Calculated properties

Calculations on Al1 Ir4 Mg1 Sc2 (P4/mmm, No. 123) with r2SCAN yield a CIE L* of 80, an a* value of 1, a CIELAB b* (+ yellow, − blue) of 17 and a colour coordinate C* (CIELAB) of 17. With r2SCAN, we obtain for As6 Ca4 Ir7 (Im-3m, No. 229) a CIE L* of 74, an a* value of 6, a CIELAB b* (+ yellow, − blue) of -2 and a colour coordinate C* (CIELAB) of 7. Calculations on EuSnP (P4/nmm) with r2SCAN+rVV10 yield a CIE L* of 69, an a* value of 2, a CIELAB b* (+ yellow, − blue) of 2 and a colour coordinate C* (CIELAB) of 3. With r2SCAN, we obtain for Ba3Ag4Sn2 (C2/m) a CIE L* of 79, an a* value of -1, a CIELAB b* (+ yellow, − blue) of 25 and a colour coordinate C* (CIELAB) of 25. Calculations on Cu7 Y2 Zn3 (P2/m, No. 10) with r2SCAN yield a CIE L* of 86, an a* value of 2, a CIELAB b* (+ yellow, − blue) of 21 and a colour coordinate C* (CIELAB) of 21. With r2SCAN, we obtain for Sn7 Zr10 (P-31m, No. 162) a CIE L* of 73, an a* value of 0.00, a CIELAB b* (+ yellow, − blue) of 2 and a colour coordinate C* (CIELAB) of 2. With r2SCAN, we obtain for Co1 Mn1 Zn1 (P3m1, No. 156) a CIE L* of 77, an a* value of 2, a CIELAB b* (+ yellow, − blue) of 1 and a colour coordinate C* (CIELAB) of 2. Calculations on Bi1 Ga2 Ge1 (I-42d, No. 122) with r2SCAN+rVV10 yield a CIE L* of 63, an a* value of 4, a CIELAB b* (+ yellow, − blue) of -1 and a colour coordinate C* (CIELAB) of 4. With r2SCAN, we obtain for Mg5 Pd1 Pt4 (P4/mmm, No. 123) a CIE L* of 83, an a* value of 3, a CIELAB b* (+ yellow, − blue) of 1 and a colour coordinate C* (CIELAB) of 3. With r2SCAN, we obtain for Ag1 Ca5 Zn4 (P4/mmm, No. 123) a CIE L* of 76, an a* value of 2, a CIELAB b* (+ yellow, − blue) of -3 and a colour coordinate C* (CIELAB) of 3. Calculations on Ba3 Ge4 Mg4 (Immm, No. 71) with r2SCAN yield a CIE L* of 78, an a* value of -2, a CIELAB b* (+ yellow, − blue) of -5 and a colour coordinate C* (CIELAB) of 5. Calculations on YPd5As2 (Immm) with r2SCAN yield a CIE L* of 75, an a* value of 3, a CIELAB b* (+ yellow, − blue) of 6 and a colour coordinate C* (CIELAB) of 7. With r2SCAN, we obtain for Co1 Ge1 Y2 (Amm2, No. 38) a CIE L* of 76, an a* value of -2, a CIELAB b* (+ yellow, − blue) of 3 and a colour coordinate C* (CIELAB) of 4. With r2SCAN, we obtain for LuZrGe4 (Amm2) a CIE L* of 78, an a* value of 2, a CIELAB b* (+ yellow, − blue) of 3 and a colour coordinate C* (CIELAB) of 4. With r2SCAN, we obtain for Ag2 Ba2 Sn1 (C2/c, No. 15) a CIE L* of 77, an a* value of 0.00, a CIELAB b* (+ yellow, − blue) of 7 and a colour coordinate C* (CIELAB) of 7. Calculations on Cu5 Ga2 Zn1 (I4/mmm, No. 139) with r2SCAN yield a CIE L* of 88, an a* value of -4, a CIELAB b* (+ yellow, − blue) of 9 and a colour coordinate C* (CIELAB) of 10. Calculations on Hf2 N1 Pt1 V1 (P4/mmm, No. 123) with r2SCAN yield a CIE L* of 75, an a* value of 2, a CIELAB b* (+ yellow, − blue) of -2 and a colour coordinate C* (CIELAB) of 3. With r2SCAN+rVV10, we obtain for Ni2 Sb1 Te2 (P63/mmc, No. 194) a CIE L* of 80, an a* value of 1, a CIELAB b* (+ yellow, − blue) of 0.00 and a colour coordinate C* (CIELAB) of 1. With r2SCAN, we obtain for Ca4 N8 Ta3 Zn1 (R-3m, No. 166) a CIE L* of 57, an a* value of -4, a CIELAB b* (+ yellow, − blue) of -8 and a colour coordinate C* (CIELAB) of 9. Calculations on Ba1 In2 Pd1 (Cmcm, No. 63) with r2SCAN yield a CIE L* of 76, an a* value of 0.00, a CIELAB b* (+ yellow, − blue) of 1 and a colour coordinate C* (CIELAB) of 1. Calculations on Mg1 Te3 Y2 (R-3c, No. 167) with r2SCAN+rVV10 yield a CIE L* of 49, an a* value of 19, a CIELAB b* (+ yellow, − blue) of -11 and a colour coordinate C* (CIELAB) of 22. With r2SCAN, we obtain for Al2 As1 Sc5 (I4/mcm, No. 140) a CIE L* of 75, an a* value of 3, a CIELAB b* (+ yellow, − blue) of 4 and a colour coordinate C* (CIELAB) of 5. With r2SCAN, we obtain for Ba2 Pd1 Sn6 (P-3m1, No. 164) a CIE L* of 81, an a* value of 1, a CIELAB b* (+ yellow, − blue) of 1 and a colour coordinate C* (CIELAB) of 1. With r2SCAN, we obtain for Al1 C2 S1 Sc4 (P-6m2, No. 187) a CIE L* of 69, an a* value of 0.00, a CIELAB b* (+ yellow, − blue) of 5 and a colour coordinate C* (CIELAB) of 5. Calculations on Au5 Pd1 Zn4 (P4/mmm, No. 123) with r2SCAN yield a CIE L* of 88, an a* value of 2, a CIELAB b* (+ yellow, − blue) of 5 and a colour coordinate C* (CIELAB) of 6. Calculations on In1 Sn5 Sr2 (Immm, No. 71) with r2SCAN yield a CIE L* of 91, an a* value of -1, a CIELAB b* (+ yellow, − blue) of 5 and a colour coordinate C* (CIELAB) of 5. With r2SCAN, we obtain for Al2 C1 N1 Y6 (Fm-3m, No. 225) a CIE L* of 76, an a* value of 4, a CIELAB b* (+ yellow, − blue) of -6 and a colour coordinate C* (CIELAB) of 7. Calculations on Nb1 Ni5 Zn2 (I4/mmm, No. 139) with r2SCAN yield a CIE L* of 84, an a* value of 3, a CIELAB b* (+ yellow, − blue) of 1 and a colour coordinate C* (CIELAB) of 3. Calculations on Ga6 Ir1 Sr1 (P4/mmm, No. 123) with r2SCAN yield a CIE L* of 80, an a* value of 4, a CIELAB b* (+ yellow, − blue) of 7 and a colour coordinate C* (CIELAB) of 8. With r2SCAN, we obtain for Nb14WPd (Cmmm) a CIE L* of 83, an a* value of 1, a CIELAB b* (+ yellow, − blue) of 5 and a colour coordinate C* (CIELAB) of 5. Calculations on Ca1 Ga2 Ir2 (I4/mmm, No. 139) with r2SCAN yield a CIE L* of 82, an a* value of 0.00, a CIELAB b* (+ yellow, − blue) of 3 and a colour coordinate C* (CIELAB) of 3. Calculations on Au1 Pd1 W1 (P4/nmm, No. 129) with r2SCAN yield a CIE L* of 82, an a* value of 3, a CIELAB b* (+ yellow, − blue) of 4 and a colour coordinate C* (CIELAB) of 5.